Ba3Pt2Au4 (C2/m) | DFT-r2SCAN | ⟨ε2^inter⟩ (800–2500 nm) 6.7
VMo2Al (Ama2) | DFT-r2SCAN | ⟨ε2^inter⟩ (800–2500 nm) 59
W5Mn (Cmmm) | DFT-r2SCAN | ⟨ε2^inter⟩ (800–2500 nm) 53
La3BiN (Pm-3m) | r2SCAN+rVV10 | ⟨ε2^inter⟩ (800–2500 nm) 20
Pt2CuGe (Fmmm) | DFT-r2SCAN | ⟨ε2^inter⟩ (800–2500 nm) 35
V4MoMn5 (P4/mmm) | DFT-r2SCAN | ⟨ε2^inter⟩ (800–2500 nm) 32
Ni5Rh2Zn (Fmmm) | DFT-r2SCAN | ⟨ε2^inter⟩ (800–2500 nm) 67
La2ReOs2B5 (C2) | DFT-r2SCAN | ⟨ε2^inter⟩ (800–2500 nm) 21
CaZrCu4Al2 (P-6m2) | DFT-r2SCAN | ⟨ε2^inter⟩ (800–2500 nm) 25
Er2FeSi2 (C2/m) | DFT-r2SCAN | ⟨ε2^inter⟩ (800–2500 nm) 29
Y3Au4Sn4 (Immm) | DFT-r2SCAN | ⟨ε2^inter⟩ (800–2500 nm) 29
SrRuIr2Ga4 (R-3m) | DFT-r2SCAN | ⟨ε2^inter⟩ (800–2500 nm) 23
Ti2Mn2Sn (Cmmm) | DFT-r2SCAN | ⟨ε2^inter⟩ (800–2500 nm) 37
CoGa5 (I4/mcm) | DFT-r2SCAN | ⟨ε2^inter⟩ (800–2500 nm) 30
CaTiPt2Ga2 (P-3m1) | DFT-r2SCAN | ⟨ε2^inter⟩ (800–2500 nm) 18
Ta4AlGe (P4/mcc) | DFT-r2SCAN | ⟨ε2^inter⟩ (800–2500 nm) 27
Ca2PdAuN (P4/mmm) | DFT-r2SCAN | ⟨ε2^inter⟩ (800–2500 nm) 13
Ta4Ru5Ge (P4/mmm) | DFT-r2SCAN | ⟨ε2^inter⟩ (800–2500 nm) 36
ScHfCuZn (P4mm) | DFT-r2SCAN | ⟨ε2^inter⟩ (800–2500 nm) 25
ThRuIn (C2/m) | DFT-r2SCAN | ⟨ε2^inter⟩ (800–2500 nm) 37
V2Ni4Pt3 (C2/m) | DFT-r2SCAN | ⟨ε2^inter⟩ (800–2500 nm) 63
Ir3Te2Se6 (R-3) | DFT-r2SCAN | ⟨ε2^inter⟩ (800–2500 nm) 5.8
SrRhBi (Pnma) | r2SCAN+rVV10 | ⟨ε2^inter⟩ (800–2500 nm) 29
Pr2Re3B6 (C2/c) | DFT-r2SCAN | ⟨ε2^inter⟩ (800–2500 nm) 26